Simulation summary

bixbyite diindium trioxide, point defect Bi_In, charge +1, spin 1/2, on the In site with 6 O at a mean 2.19 Å, about C2 symmetry, nucleus: In with 6 O at 2.15 to 2.20 Å, 3.89 Å from the atom with the most spin, mean of 2 alike by DD-PBE0 on HSE06 geometries (remark: the isotropic part lacks core polarization) → A_iso(¹¹⁵In) 17.8 MHz, b(¹¹⁵In) (A∥ = a + 2b) 1.30 MHz